1. Ga$_{2}$AlPAs$_{2}$ (Imm2): LDA frequency of the lowest Γ-point optical mode (negative values denote imaginary frequencies) 77.48 1/cm
2. MgSnTa$_{2}$O$_{8}$ (Amm2), (010) in-plane biaxial strain of -0.5%: PBE volume 14 Å³ per atom
3. SnGe$_{3}$Se$_{4}$, two-dimensional structure, biaxial in-plane strain ε = +1.6%: PBE+SOC m$_{e}$* 0.22 m_e
4. NaTlCl$_{3}$ (Fm$\bar{3}$m): r2SCAN heat of formation -1.2 eV atom⁻¹
5. PbSrHf$_{2}$O$_{6}$ (Pmm2): MACE-MPA-0 (machine-learned potential) incompressibility 149 GPa
6. beta-Zn$_{2}$V$_{2}$O$_{7}$, external pressure of 6 GPa: LDA m$_{e}$* 1.27 m_e
7. ScBN$_{2}$ (P3m1): rev-vdW-DF2 heat of formation -0.7 eV atom⁻¹
8. Sc2AlN3 (R3): r2SCAN heat of formation -1.8 eV atom⁻¹